Computed values

| compound | symmetry | system | theory | remark | E_vac − EF [eV] |
|---|---|---|---|---|---|
| YRu₄P₂ (yttrium ruthenium phosphide) | P4₂/mnm, tetragonal | (001)-oriented surface, 5.6 Å slab | vdW-DF2 | - | 4.25 |
| intermetallic Ta₂Rh₃ | Fdd2, orthorhombic | (010)-oriented surface, 13.1 Å slab | r2SCAN+SOC | - | 4.48 |
| HfZrTiS₆ (hafnium zirconium titanium sulfide) | - | chlorine dopant on a sulfur site (Cl_S) (next to 2 Hf and 1 Zr) in a sheet, 5.56% Cl doping | r2SCAN meta-GGA | - | 5.44 |
| intermetallic CrIr | P4/mmm, tetragonal | (110)-oriented surface, 16.8 Å slab | TASK | doubtful: the run may have ended in a false, metastable or unconverged electronic or spin state | 4.44 |